{"compound": "bond scission in adsorbed SiI3OC(CH3)(CHC(CH3)(O)) yielding the adsorbates SiI2OC(CH3)(CHC(CH3)(O)) and I on the Si-terminated (011) facet of IrSi (cell edges b < a < c)", "method": "RPBE//rev-vdW-DF2", "remark": "the barrier may be too low, as DFT didn't follow the whole path", "transition-state energy relative to the gas-phase reactant [eV]": -0.05}
{"compound": "InGaZnO4", "space_group": "P2/m", "system": "Sn on In's site next to Zn on Ga's site, with its cations ordered, in its lowest form at each charge", "method": "HSEsol", "remark": "not checked against measurements", "(+/0) defect level above the top of the valence band [eV]": 0.29, "pressure coefficient of the (+1/0) charge transition level with respect to the valence band edge [meV/GPa]": -13, "pressure derivative of the (+1/0) level depth below the conduction-band minimum [meV/GPa]": 36}
{"compound": "Si(001)–Si3N4 interface", "system": "Si atom (bonded to 1 H at 1.49 Å and 3 Si at 2.32 to 2.33 Å; bonded to the added H; 5.4 Å into the Si from the interface) at a Si vacancy with added 2 H (charge +1; spin moment 1 μB; 3.8 Å into the Si from the interface) in a stack", "method": "HSE06 hybrid DFT", "remark": "one small model of the interface", "Si IAO charge (ground state) [e]": 0.09}
{"compound": "gas-phase dissociative ionization e⁻ + SbEtCl2 → SbEtCl⁺ + Cl + 2 e⁻", "method": "PBE0-D3(BJ)//ωB97X-D3(BJ)", "remark": "not checked against measurements", "Eth (thermochemical, 0 K) [eV]": 11.26}
{"compound": "a-InGaZnO (In:Ga:Zn = 2:1:2)", "system": "Zn atom (bonded to 4 O; 3.48 Å from the defect) at an O vacancy holding one H (charge +1; as H on metal; the missing O was bonded to 3 In; nearest metals In at 2.1 Å, In at 2.1 Å, In at 2.6 Å, In at 3.3 Å and Zn at 3.5 Å)", "method": "r2SCAN meta-GGA", "remark": "not checked against measurements; a learned potential made the glass; without the cell's charged background, about 0.2 eV higher per unit of positive charge; with the core hole its sign may differ", "initial-state ΔBE(Zn 1s) vs. the Zn mean in the defect-free film [eV]": -0.10, "Zn 1s binding energy shift in the initial-state approximation, relative to the same atom without the defect [eV]": 0.04}
{"compound": "gas-phase reaction Si(NMe2)3(Me-amd) → Si(NMe2)3 + Me-amd", "system": "Me-amd: N,N'-dimethylacetamidinato", "method": "CCSD(T)//PBE0-D3(BJ)", "remark": "not checked against measurements; the program warned about an electronic state", "bond dissociation energy at 298 K (as an enthalpy) [kJ/mol]": 434.7}
{"compound": "first transition state in the aqueous cleavage of the Si-F bond of Si(OSiH3)3-F (a cluster model of fluorinated SiO2) by water (helped by HF)", "system": "3 further explicit waters, etchant at 1 mol/L, associative path; at this point: Si-O forms and H transfer", "method": "B3LYP-D4/C-PCM", "Si-F bond distance (bond to the leaving group) [angstrom]": 1.709, "imaginary frequency magnitude [cm-1]": 424, "Si···O distance for the bond being formed [angstrom]": 1.932, "angle between the forming bond and the leaving-group bond [deg]": 178}
{"compound": "the Au vacancy on Al/Au-terminated fluorite AuAl2(110)", "system": "ideal cut", "method": "r2SCAN + transition-state theory with r2SCAN vibrations", "remark": "this method missed its lab check on pure metals' adatoms; its lowest form is Al vacancy plus Al on Au's site; a lower path may exist; may depend on the cell's size; this ideal face wouldn't be stable in equilibrium", "log10 of the defect diffusion coefficient in cm²/s at 300 °C perpendicular to [-110]": -16.0, "log10 of the mass-transfer surface diffusivity δs·Ds in cm^3/s across [-110] at 100 °C, stoichiometric composition": -47.3, "log10 of the mass-transfer surface diffusivity δs·Ds in cm^3/s across [-110] at 300 °C, stoichiometric composition": -33.3, "log10 of the mass-transfer surface diffusivity δs·Ds in cm^3/s across [-110] at 400 °C, stoichiometric composition": -29.4}
{"compound": "reaction Al(N(CH3)2)(Cp)* → Al(Cp)* + N(CH3)2* on Al-terminated θ-CuAl2(001)", "method": "rev-vdW-DF2", "remark": "this method missed its lab check", "energy barrier for the surface reaction from the adsorbed initial state [eV]": 0.88}
{"compound": "amorphous HfO2 with 6.7 OH/nm²", "system": "reaction OH* + MeSH → SMe* + H2O (MeSH = methanethiol), surface cell area 1.19 nm², p = 10 Pa", "method": "transition-state theory on r2SCAN+rVV10", "remark": "this method missed its lab check on sticking probabilities; an unconfirmed saddle; one patch of a glass that a learned potential made; the product isn't quite the equation's; the saddle may be that of another motion; with estimated vibrations", "base-10 logarithm of the per-site net rate in s⁻¹ at 150 °C, assuming no competing reactions": 1.9, "base-10 logarithm of the per-site net rate in s⁻¹ at 250 °C, assuming no competing reactions": 2.3, "base-10 logarithm of the per-site net rate in s⁻¹ at 350 °C, assuming no competing reactions": 2.5, "base-10 logarithm of the per-site net rate in s⁻¹ at 450 °C, assuming no competing reactions": 2.4}
{"compound": "amorphous SiO2 with 4.1 OH per nm²", "system": "reaction BuSH → SBu* + H* (by S-H scission, opening one of the surface's Si-O bonds; BuSH = butanethiol), 1.45 nm² cell", "method": "ωB97M-V//r2SCAN+rVV10", "remark": "not checked against measurements; one patch of a glass that a learned potential made; the slab has a lower form", "adsorbed-product state energy with respect to the isolated reactants [eV]": -0.25}
{"compound": "gaseous MgCl", "system": "name: magnesium monochloride", "method": "r2SCAN-D4//ωB97X-D3(BJ)", "remark": "not checked against measurements", "vertical ionization energy [eV]": 7.85, "adiabatic ionization energy (AIE) [eV]": 7.79, "vertical electron affinity (VEA) [eV]": 1.28, "adiabatic EA [eV]": 1.39, "vertical electron detachment energy of the anion [eV]": 1.49}